DFT results

α-cristobalite SiO2(101) surface with 4.9 single silanol groups per nm², band of the Si-O stretch of OH bonded to Si (mixed with the motion of the slab's own bonds; 3 modes per cell) at the reacting site after the step Hf-O-H* + ZnEt2 → Hf-O-ZnEt* + C2H6 (earlier: HfCl4 binds at O-H and loses Cl as HCl, then H2O replaces the grafted group's Cl with OH, releasing HCl (three times)), 1.6 nm² surface cell
functional: DFT (PBEsol)
remark: not checked against measurements; another conformer than in r2SCAN+rVV10; the product may have lower forms; rough, from few k-points
total in-plane IR intensity per cell (both components added): 280 km/mol

amorphous InGaZnO4 with 6.9 OH per nm², band of the bend of OH bonded to two Zn (mixed with the twist of SiH2 bonded to two O; one mode per cell) at the reacting site after the step O-H* + O-SiH2(NHtBu)* → (O)2SiH2* + tBuNH2 (earlier: SiH2(NHtBu)2 binds at O-H and loses NHtBu as tBuNH2), 1.2 nm² cell
functional: r2SCAN+rVV10
remark: not checked against measurements; one small patch, and a learned potential made the glass; the product may have lower forms
IR intensity per cell with the field normal to the surface: 5.8 km/mol

Ru(0001) (clean), band of the twist of NH2 bonded to two Ru (2 modes per cell) at the reacting site after the step N2H4 → NH2* + NH2* (N2H4 dissociates at its N-N bond), 1.0 nm² surface cell
functional: DFT (PBEsol)
remark: not checked against measurements; the product may have lower forms
IR intensity per cell with the field normal to the surface: 0.0 km/mol

H/Si(110) (H-capped everywhere but the reacting site), band of the antisymmetric deformation of CH3 bonded to Si (2 modes per cell) at the reacting site after the step SiH3CH3(g) → SiH3* + CH3* (at two bonded surface atoms (bare Si and bare Si)), 1.3 nm² surface cell
functional: rev-vdW-DF2
remark: not checked against measurements; the product may have lower forms
IR intensity per cell with the field normal to the surface: 1.1 km/mol

aminated monoclinic HfO2(001) covered with bridging NH2 (3.8 per nm²) and bridging OH (3.8 per nm²), band of the Hf-N stretch of NH2 bonded to two Hf (one mode per cell) at the reacting site after the step N-H* + MoO2Cl2 → N-MoO2Cl* + HCl, 1.1 nm² surface cell
functional: DFT (PBEsol)
remark: not checked against measurements; the product may have lower forms; less sure, as it couples to atoms that were held
IR intensity per cell with the field normal to the surface: 0.6 km/mol

β-Si3N4(0001) (NH2: 6.0 nm⁻², NH: 6.0 nm⁻²), band of the symmetric C-H stretch of CH2 bonded to two C (mixed with the C-H stretch of CH2 bonded to two C; one mode per cell) at the reacting site after the step Ru(chd)(CO)3 → Ru(chd)(CO)2* + CO (chd = 1,3-cyclohexadiene), 1.5 nm² surface cell
functional: rev-vdW-DF2
remark: not checked against measurements; the product may have lower forms
IR intensity per cell with the field normal to the surface: 1.5 km/mol

2×1-reconstructed (100) face of germanium with one hydrogen atom chemisorbed on every dimer atom, band of the Ge-N stretch of N bonded to two C and Ge (mixed with the symmetric N-C stretch of CH3 bonded to N; one mode per cell) at the reacting site after the step Ge-H* + SiMe3(NMe2) → Ge-NMe2* + SiHMe3, 1.3 nm² surface cell
functional: DFT (PBEsol)
remark: not checked against measurements; the product may have lower forms; rough, from few k-points
total in-plane IR intensity per cell (both components added): 17 km/mol